First-principles data

Compound	Symmetry	Case	Functional	Remark	Electron effective mass m* [mₑ]
ScGaWO6	P-31c	-	HSE06	doubtful	0.98
tetragonal Cs₂F₂I₄Re	I4/mmm, No. 139	-	r²SCAN	-	1.08
YTaO4	P-4m2	at 5 GPa	GLLB-SC	doubtful	1.06
HgGe2O5	P-1	-	r2SCAN+rVV10	-	0.25
orthorhombic Cu₂S₂SeSn	Cmc2₁, No. 36	-	HSE06	-	0.10
trigonal Cd₃SeTe₃Zn	P3m1, No. 156	-	MVS	-	0.19
orthorhombic F₂SeTh	Pmmn, No. 59	cell parameters taken from ThSF₂	mTASK	doubtful	2.35
orthorhombic GeHgLi₂S₂Se₂	Fmm2, No. 42	-	HSE06	-	0.20